Pa3Cu2Si4 (space group C2/m)
functional: r2SCAN
nearest neighbours (Cu–Si): 2.27 Å
nearest neighbours (Pa–Cu): 3.03 Å
nearest neighbours (Pa–Si): 3.04 Å

Y2SmRb3S6 (space group C2/m)
functional: r²SCAN+rVV10
nearest neighbours (Y–S): 2.77 Å
nearest neighbours (Sm–S): 2.81 Å
nearest neighbours (Rb–S): 3.28 Å

ZnPd8As2 (space group Cm)
functional: r2SCAN
nearest neighbours (Pd–As): 2.46 Å
nearest neighbours (Pd–Zn): 2.53 Å

Hf6C2N3 (space group P-31m)
functional: r2SCAN
nearest neighbours (Hf–C): 2.25 Å
nearest neighbours (Hf–N): 2.29 Å

Pu3LaK2O12 (space group C2/m)
functional: r²SCAN+U
nearest neighbours (Pu–O): 1.81 Å
nearest neighbours (La–O): 2.55 Å
nearest neighbours (K–O): 2.64 Å

ordered Hf0.25Zr0.75Ru (space group Pmmm)
functional: r2SCAN
nearest neighbours (Hf–Ru): 2.80 Å
nearest neighbours (Zr–Ru): 2.81 Å

EuK4P2S8 (space group Ibam)
functional: r²SCAN+rVV10
nearest neighbours (P–S): 2.03 Å
nearest neighbours (Eu–S): 3.07 Å
nearest neighbours (K–S): 3.09 Å

AgLaCa2 (space group Cmcm)
functional: r2SCAN
nearest neighbours (La–Ag): 3.13 Å
nearest neighbours (Ca–Ag): 3.14 Å

VSe4At (space group C2/c)
functional: r²SCAN+rVV10
nearest neighbours (Se–Se): 2.33 Å
nearest neighbours (V–Se): 2.55 Å
nearest neighbours (At–At): 3.24 Å

IrVSi (space group Pnma)
functional: r2SCAN
nearest neighbours (Ir–Si): 2.35 Å
nearest neighbours (V–Si): 2.63 Å

La3IrGa (space group C2/m)
functional: r2SCAN
nearest neighbours (La–Ir): 2.84 Å
nearest neighbours (Ga–Ga): 2.93 Å

VTl2CsSe4 (space group I-42m)
functional: r²SCAN+rVV10
nearest neighbours (V–Se): 2.28 Å
nearest neighbours (Tl–Se): 3.13 Å
nearest neighbours (Cs–Se): 3.53 Å

BiZr8 (space group I4/mmm)
functional: r2SCAN
nearest neighbours (Zr–Zr): 3.12 Å
nearest neighbours (Zr–Bi): 3.20 Å

Ba5Ru3O12 (space group Pnma)
functional: r2SCAN
nearest neighbours (Ru–O): 1.87 Å
nearest neighbours (Ba–O): 2.55 Å

V2TlRbCl8 (space group R-3)
functional: r²SCAN+U+rVV10
nearest neighbours (V–Cl): 2.23 Å
nearest neighbours (Tl–Cl): 3.22 Å
nearest neighbours (Rb–Cl): 3.41 Å

Ca2SiO4 (C2S) (space group C2)
functional: r2SCAN
nearest neighbours (Si–O): 1.60 Å
nearest neighbours (Ca–O): 2.18 Å

GdTlSe4 (space group P4/nbm)
functional: r²SCAN+rVV10
nearest neighbours (Se–Se): 2.39 Å
nearest neighbours (Gd–Se): 2.99 Å
nearest neighbours (Tl–Se): 3.40 Å

Pd8VTa2 (space group C2/m)
functional: r2SCAN
nearest neighbours (Ta–Pd): 2.66 Å
nearest neighbours (V–Pd): 2.73 Å

ScCa2SrSe4 (space group P2/m)
functional: r²SCAN+rVV10
nearest neighbours (Sc–Se): 2.83 Å
nearest neighbours (Ca–Se): 2.88 Å
nearest neighbours (Sr–Se): 2.99 Å

InEr3K4O8 (space group R-3m)
functional: r2SCAN
nearest neighbours (Er–O): 2.26 Å
nearest neighbours (In–O): 2.26 Å
nearest neighbours (K–O): 2.75 Å

CsFePO4·6H2O (space group Imm2)
functional: r²SCAN+U
nearest neighbours (H–O): 0.99 Å
nearest neighbours (P–O): 1.55 Å
nearest neighbours (Fe–O): 2.10 Å
nearest neighbours (Cs–O): 3.33 Å

CuRu2Nb (space group P4/mmm)
functional: r2SCAN
nearest neighbours (Nb–Ru): 2.67 Å
nearest neighbours (Ru–Cu): 2.67 Å

AlMg3Ca6 (space group P2_1/m)
functional: r2SCAN
nearest neighbours (Ca–Al): 3.11 Å
nearest neighbours (Ca–Mg): 3.29 Å
nearest neighbours (Ca–Ca): 3.54 Å

MnGa2Se4 (space group I-4)
functional: r2SCAN
nearest neighbours (Ga–Se): 2.42 Å
nearest neighbours (Mn–Se): 2.54 Å